CaPd3F9 (Cc) by r2SCAN → Vzz(Ca) -4.84 ×10²¹ V/m², EFG asymmetry (Ca) 0.44, unsigned quadrupole coupling constant (QCC) of Ca 4.78 MHz, max. NQR freq. (Ca) 1.00 MHz
Tl2MnSnTe4 (I-42m) by r2SCAN+rVV10 → Vzz(Sn) 0.04 ×10²¹ V/m², EFG asymmetry (Sn) 0.00, Vzz(Te) 43.1 ×10²¹ V/m², EFG asymmetry (Te) 0.09
V2Si (Pnma) by r2SCAN → Vzz(Si) -2.51 ×10²¹ V/m², EFG asymmetry (Si) 0.42
Sc2Rh2Ga3Al (Cm) by r2SCAN → Vzz(Al) 1.95 ×10²¹ V/m², EFG asymmetry (Al) 0.21, unsigned quadrupole coupling constant (QCC) of Al 6.91 MHz, max. NQR freq. (Al) 2.05 MHz
Cs4HTeBr (I4mm) by r2SCAN+rVV10 → Vzz(H) -0.049 ×10²¹ V/m², EFG asymmetry (H) 0.00, unsigned quadrupole coupling constant (QCC) of H 0.0034 MHz, max. NQR freq. (H) 0.0025 MHz, Vzz(Te) -2.11 ×10²¹ V/m², EFG asymmetry (Te) 0.00
BaYPt2Zn2 (P-3m1) by r2SCAN → Vzz(Ba) -13.2 ×10²¹ V/m², EFG asymmetry (Ba) 0.00, unsigned quadrupole coupling constant (QCC) of Ba 75.2 MHz, max. NQR freq. (Ba) 37.6 MHz, Vzz(Y) 0.84 ×10²¹ V/m², EFG asymmetry (Y) 0.00
CrFe2Rh3 (Cmmm) by r2SCAN → Vzz(Cr) -1.75 ×10²¹ V/m², EFG asymmetry (Cr) 0.55, unsigned quadrupole coupling constant (QCC) of Cr 6.35 MHz, max. NQR freq. (Cr) 3.33 MHz
La8RuRh3 (C222) by r2SCAN → Vzz(Ru) 1.37 ×10²¹ V/m², EFG asymmetry (Ru) 0.00, unsigned quadrupole coupling constant (QCC) of Ru 15.2 MHz, max. NQR freq. (Ru) 4.57 MHz
Ba3Ag4As4 (Immm) by r2SCAN+rVV10 → Vzz(Ag) 2.20 ×10²¹ V/m², EFG asymmetry (Ag) 0.66
Sr5Ge2P6 (Pbam) by r2SCAN+rVV10 → Vzz(Ge) -5.96 ×10²¹ V/m², EFG asymmetry (Ge) 0.36, unsigned quadrupole coupling constant (QCC) of Ge 28.2 MHz, max. NQR freq. (Ge) 4.66 MHz
ordered CuTe0.5S0.5 (R3m) by r2SCAN → Vzz(Te) -18.7 ×10²¹ V/m², EFG asymmetry (Te) 0.00, Vzz(S) -0.13 ×10²¹ V/m², EFG asymmetry (S) 0.00, unsigned quadrupole coupling constant (QCC) of S 0.225 MHz, max. NQR freq. (S) 0.112 MHz
Na2CdIrCl8 (P2/m) by r2SCAN+rVV10 → Vzz(Na) 0.68 ×10²¹ V/m², EFG asymmetry (Na) 0.56, unsigned quadrupole coupling constant (QCC) of Na 1.70 MHz, max. NQR freq. (Na) 0.893 MHz, Vzz(Cd) -17.4 ×10²¹ V/m², EFG asymmetry (Cd) 0.57
Ba2Pd3AgIn4 (P-4m2) by r2SCAN → Vzz(Ba) -0.43 ×10²¹ V/m², EFG asymmetry (Ba) 0.96, unsigned quadrupole coupling constant (QCC) of Ba 2.43 MHz, max. NQR freq. (Ba) 1.39 MHz, Vzz(Ag) 9.68 ×10²¹ V/m², EFG asymmetry (Ag) 0.00
Y3Ni4Ga4 (I-43m) by r2SCAN → Vzz(Ga) -9.45 ×10²¹ V/m², EFG asymmetry (Ga) 0.00, unsigned quadrupole coupling constant (QCC) of Ga 39.1 MHz, max. NQR freq. (Ga) 19.5 MHz
SrB3O4(OH)3 (P21/c) by r2SCAN → Vzz(Sr) -5.12 ×10²¹ V/m², EFG asymmetry (Sr) 0.63, unsigned quadrupole coupling constant (QCC) of Sr 37.7 MHz, max. NQR freq. (Sr) 6.08 MHz
Li4Sc3US8 (R-3m) by r2SCAN → Vzz(Sc) 0.53 ×10²¹ V/m², EFG asymmetry (Sc) 0.66, unsigned quadrupole coupling constant (QCC) of Sc 2.84 MHz, max. NQR freq. (Sc) 0.580 MHz